Simulation summary

According to r²SCAN, HfNb4Mn5 (P4/mmm) has a bulk elastic modulus of 218 GPa.
At the r²SCAN level, SrCaSn6 (P4/mmm) shows a bulk elastic modulus of 47 GPa.
According to r2SCAN+rVV10, Tl3Sr2USe6 (C2/m) has a bulk elastic modulus of 36 GPa.
According to r²SCAN, Ca2Ni4GaGe3 (P-4m2) has a bulk elastic modulus of 106 GPa.
At the r²SCAN level, La2ScRh4As3 (P-4m2) shows a bulk elastic modulus of 133 GPa.
According to r²SCAN, Li2(UO2)3(P2O7)2 (P-1) has a bulk elastic modulus of 48 GPa.
At the r²SCAN level, β-molybdic anhydride (P2_1/c) shows a bulk elastic modulus of 32 GPa.
According to r2SCAN+U, NaCoF3 (Pnma) has a bulk elastic modulus of 76 GPa.
According to r²SCAN, IrZnGe (P4/nmm) has a bulk elastic modulus of 152 GPa.
According to r²SCAN, Ca2Rh4GeAs3 (P-4m2) has a bulk elastic modulus of 130 GPa.
At the r²SCAN level, Zr4C2AsS (P-6m2) shows a bulk elastic modulus of 171 GPa.
According to r2SCAN+U, MnP4O12 (P2_1) has a bulk elastic modulus of 33 GPa.
According to r²SCAN, HfAg2Zn3 (P6/mmm) has a bulk elastic modulus of 121 GPa.
According to r²SCAN, NaClO2 (C2/c) has a bulk elastic modulus of 28 GPa.
According to r²SCAN, Ba2Cu(OH)6 (barium hexahydroxocuprate(II)) (P2_1/c) has a bulk elastic modulus of 51 GPa.
At the r²SCAN level, Sc8CO4N3 (R-3m) shows a bulk elastic modulus of 194 GPa.
According to r2SCAN+rVV10, V3O6(AsO4) (P-4m2) has a bulk elastic modulus of 68 GPa.
According to r2SCAN+U, langasite-type Ba3Co3(TeO6)(PO4)2 has a bulk elastic modulus of 85 GPa.
At the r²SCAN level, PbReO4Cl (Pmn2_1) shows a bulk elastic modulus of 25 GPa.
At the r2SCAN+rVV10 level, La5AlSe4 (I4/m) shows a bulk elastic modulus of 66 GPa.
At the r²SCAN level, TaRhAl2 (P4/mmm) shows a bulk elastic modulus of 187 GPa.
According to r2SCAN+U, FeRu3O6 (Cmmm) has a bulk elastic modulus of 208 GPa.
At the r²SCAN level, Sc2Hf3Zr2 (C2/m) shows a bulk elastic modulus of 88 GPa.
According to r²SCAN, Ti6InAl5 (Immm) has a bulk elastic modulus of 111 GPa.
According to r2SCAN+rVV10, InIrSe3 (R-3) has a bulk elastic modulus of 55 GPa.
At the r²SCAN level, BaNi2Ga5 (Immm) shows a bulk elastic modulus of 70 GPa.
At the r2SCAN+rVV10 level, SrCaAu2Bi2 (P-3m1) shows a bulk elastic modulus of 50 GPa.
At the r²SCAN level, PdAlSi (F-43m) shows a bulk elastic modulus of 141 GPa.
At the r2SCAN+rVV10 level, In2SbAs (I-42d) shows a bulk elastic modulus of 52 GPa.
At the r2SCAN+rVV10 level, Ba2IrSi (R3m) shows a bulk elastic modulus of 25 GPa.
At the r²SCAN level, BaGe(AsO4)2 (C2/m) shows a bulk elastic modulus of 69 GPa.
According to r²SCAN, BaDy2PdO5 (P4/mbm) has a bulk elastic modulus of 150 GPa.